Rh4CuAl3 in Pmmm, Ni_Cu, substituted fraction x = 1/4; MACE-MPA-0 (machine-learned potential); energy of substitution 0.3 eV
Ni6Au2Cu2In5 in P3m1, Pt substituting for Ni (site 2 of 6), 1 in 18; DFT-r2SCAN; energy of substitution -1.0 eV
InSb-IV in Cmcm, Ru_In (site 1 of 2), substituted fraction x = 1/12; DFT-HSE06 (remark: doubtful: it includes the strain energy of another functional's geometry); energy of substitution 1.2 eV
Ba3SrPt2O9 in P-3m1, K substituting for Ba (9-fold site), 1 in 6; DFT-PBEsol; energy of substitution 3.8 eV
ScSbO4 in I41md, Sn substituting for Sb, 1 in 4; AM05 (remark: doubtful: it includes the strain energy of another functional's geometry); energy of substitution 1.1 eV
ordered Cd0.4Hg0.6S0.6Se0.4 in Imm2, As_Se (site 2 of 2), substituted fraction x = 1/6; DFT-PBEsol; energy of substitution 1.6 eV
chalcopyrite AgInTe2, Lu_In, substituted fraction x = 1/8; DFT-r2SCAN; energy of substitution -1.8 eV
TiCuAl in I4mm, Au_Cu, substituted fraction x = 1/9; MS-PBEl (remark: doubtful: it includes the strain energy of another functional's geometry); energy of substitution -0.6 eV
ordered MgSn0.5Ge0.5N2 in Pmn2_1, In_Sn, substituted fraction x = 1/4; BEEF-vdW (remark: doubtful: it includes the strain energy of another functional's geometry); energy of substitution 1.6 eV
Au7Al5 in C2/m, Ag_Au (next to 4 Al and 9 Au), substituted fraction x = 1/21; MS-B86bl (remark: doubtful: it includes the strain energy of another functional's geometry); energy of substitution 0.2 eV
MgTi4S8 in R-3m, Cl substituting for S (3-fold site), 1 in 32; DFT-HSE06; energy of substitution -0.6 eV
A15 Nb3Ge in Pm-3n, Sb substituting for Nb, 1 in 24; r²SCAN+SOC; energy of substitution 0.4 eV